First-principles data

hafnon (HfSiO4), P–H defect pair (P_Si–H_i), in the q = -2 charge state
functional: r2SCAN
remark: such values missed their lab check, which had only other elements
initial-state Hf 4f core-level binding energy shift relative to the pristine crystal for an atom 3.5 Å from the defect center: -0.52 eV
initial-state Hf 4f core-level binding energy shift relative to the pristine crystal for an atom 4.0 Å from the defect center: -0.97 eV
initial-state Hf 4f core-level binding energy shift relative to the pristine crystal for an atom 5.1 Å from the defect center: -1.15 eV

monoclinic HfO2 [P21/c], Lu–Li defect pair (Lu_Hf–Li_i), in the q = 0 charge state
functional: r2SCAN
remark: such values missed their lab check, which had only other elements
initial-state Hf 4f core-level binding energy shift relative to the pristine crystal for an atom 3.3 Å from the defect center: -0.06 eV
initial-state Hf 4f core-level binding energy shift relative to the pristine crystal for an atom 3.6 Å from the defect center: 0.04 eV